First-principles data

r2SCAN meta-GGA predicts that the W_In defect in InAl₃P₄ (P4̄3m) (atomically ordered alloy) (remark: this charge state isn't settled) has a Bader charge on W for defect charge state q = 0 of 1.02 e.
r2SCAN+rVV10 gives W on Sb's site in BiSbTe3 (P2/m) (an ordered alloy) (remark: this charge state isn't settled) a Bader charge on W for defect charge state q = +2 of 0.99 e.